Simulation summary

Crystal & Symmetry & Theory & Density of states within about 0.4 eV of the Fermi energy [states/eV per atom] \\
\hline
trigonal BaSrIr$_{2}$O$_{6}$ & P3m1 & DFT-PBEsol & 0.447 \\